Calculated properties

CsAg2RhF6 [R-3] by LDA (remark: doubtful: it includes the strain energy of another functional's geometry) → formation energy -1.63 eV per atom
PbSi6C2Ge5 [R3m, No. 160] by optB88-vdW (remark: doubtful: it includes the strain energy of another functional's geometry) → formation energy 0.33 eV per atom